First-principles data

[HSE06 hybrid DFT] KPO2F2 (P-4): theoretical least direct gap = 7.33 eV
[r²SCAN+rVV10] LiTlCl4 (C2/m): volume = 23.8 Å³/atom
[r2SCAN meta-GGA] Sc3Zr2N4 (R-3m): formation energy = -1.87 eV/atom
[r²SCAN+rVV10] MnPdBi (F-43m): net magnetic moment = 1.43 μB/atom